ordered Sn0.25Ge0.75Te (space group Pm) by SevenNet-l3i5 (machine-learned potential) -> formation energy per atom -0.1 eV/atom
Ge6SnSe7 (space group I4/mmm) by rev-vdW-DF2 (remark: doubtful: it includes the strain energy of another functional's geometry) -> formation energy per atom -0.3 eV/atom